[r2SCAN] tetragonal Ba2TiTaO6 [P4/mmm, no. 123], [001] axis strained uniaxially by +0.8%: mean transverse normal strain = -0.178 %
[PBEsol] monoclinic CdMg2ZnS3Se [Cm, no. 8], +2.4% (001) biaxial strain, out-of-plane dimension fixed: hole eff. mass (directional harmonic avg.) = 0.461 m_0, strain energy E_s = 9.567 meV per atom, mean in-plane stress σ_∥ (positive = tensile) = 2.836 GPa
[rev-vdW-DF2] monoclinic Al2B3N4P [Cm, no. 8]: lattice parameter along the a axis = 22.44 Å, lattice parameter b = 2.890 Å, lattice parameter c = 3.443 Å, density ρ = 2.588 g/cm3, mean nearest-neighbour distance = 1.543 Å, ∠(a, c) of the conventional cell = 94.61 °
[LDA] indium(II) telluride, sheet, in-plane ε_xx = ε_yy = +1%: calculated band gap = 1.46 eV
[PBE] trigonal Ga2PSb [P3m1, no. 156], -2% (0001) biaxial strain: density of states N(E) averaged over approximately E_F ± 0.2 eV = 0.066 states/eV per atom, strain energy E_s = 8.977 meV per atom, mean in-plane stress σ_∥ (positive = tensile) = -2.841 GPa
[PBEsol] orthorhombic InGa2AlSb4 [Pmm2, no. 25], under 6 GPa: lowest Γ-point phonon frequency excluding acoustic modes (imaginary reported as negative) = 18.08 1/cm
[PET-OMAD-S (machine-learned potential)] inverse perovskite Ca3PbO: lowest Γ-point phonon frequency excluding acoustic modes (imaginary reported as negative) = 103.6 1/cm
[PET-OMAD-S (machine-learned potential)] trigonal AuScSe2 [P3m1, no. 156], +1.2% (11-20) biaxial strain: atomic volume = 25.4 Å³/atom